Computed values

When EuSiO3 (Pm-3m) is calculated with DFT-PBE, the net magnetic moment is 1.37 μB/atom. When Li6OF4 (R-3m, No. 166) is calculated with r2SCAN+rVV10, the formation energy is -2.84 eV/atom. We ran r2SCAN+D3 on Na2ZrS3 (C2/m, No. 12) and found that its net magnetic moment is 0.00 μB/atom. When CaEuNH (P63mc, No. 186) is calculated with BEEF-vdW (remark: the magnetic order is undecided), the largest atomic moment is 6.61 μB, the magnetisation is 1.19 T and the lead of parallel spins over the best other order is 1 meV per magnetic atom. We ran hybrid DFT (HSE06) on Gd2CF2 (P-3m1, No. 164) and found that its formation energy is -2.45 eV/atom. When HfZrIr (I4/mmm, No. 139) is calculated with DFT (r2SCAN), the formation energy is -0.64 eV/atom. We ran r2SCAN+U+rVV10 on FeBr2Cl (C2/c, No. 15) and found that its calculated least direct gap is 1.37 eV. We ran DFT (r2SCAN) on LiPaCu2P2 (P-3m1, No. 164) and found that its largest atomic moment is 0.97 μB, its magnetisation is 0.00 T, its size of the spin polarisation at Fermi level is 0.0 % and its lead of parallel spins over the best other order is -17 meV per magnetic atom.